Calculated properties

[optPBE-vdW] tetragonal CaTiCu₂Ge (calcium titanium copper germanide) [I4̄m2]: atomic volume = 18 Å³ per atom
[SOGGA] tetragonal TiZn₂Si (titanium zinc silicide) [P4/mmm], -2% equibiaxial strain in (001): density of states N(E) averaged over approximately EF ± 0.2 eV = 0.323 states/eV per atom, average Fermi velocity = 5.996 10⁵ m/s, energy relative to the unstrained structure = 10.79 meV atom⁻¹, mean biaxial stress (tension positive) = -6.297 GPa
[SevenNet-l3i5+D3(BJ) (machine-learned potential)] tetragonal Sr₂ScO₃Cl [P4/nmm], ε_[110] = +1.5%, uniaxial: energy relative to the unstrained structure = 1.721 meV atom⁻¹, tension-positive uniaxial stress = 2.182 GPa
[HSE06 hybrid DFT] tetragonal Ba-Pt-Ga compound BaPtGa₃ [I4mm]: atomic volume = 22 Å³ per atom
[GGA-PBEsol] MnPt5 [Cmmm], +1% biaxial strain in the (010) plane: density of states N(E) averaged over approximately EF ± 0.2 eV = 1.064 states/eV per atom, degree of spin polarisation around EF = 22.43 %, maximum atom-resolved spin moment = 3.734 Bohr magnetons, energy relative to the unstrained structure = 2.852 meV atom⁻¹, mean biaxial stress (tension positive) = 3.001 GPa
[TM] tetragonal Ru₂IrSi₃ (ruthenium iridium silicide) [P4/mmm]: atomic volume = 13 Å³ per atom
[r2SCAN meta-GGA] tetragonal Ti-Zr-Zn compound Ti₂ZrZn₃ [P4/mmm], with the lattice vectors of Ti₂NbZn₃: density of states N(E) averaged over approximately EF ± 0.2 eV = 0.859 states/eV per atom, direction-averaged Drude plasma frequency = 4.983 eV, basal-plane Drude plasma energy ħω_p = 5.487 eV, ħω_p,c = 3.778 eV, ⟨ρλ⟩ (orientational average) = 8.841 10⁻¹⁶ Ω m², ρλ perpendicular to the c-axis = 7.028 10⁻¹⁶ Ω m²
[PET-OMAD-S (machine-learned potential)] trigonal SrPtWO₆ (strontium platinum tungsten oxide) [P312] (remark: without LO-TO splitting): highest optical phonon frequency at Γ = 771 cm⁻¹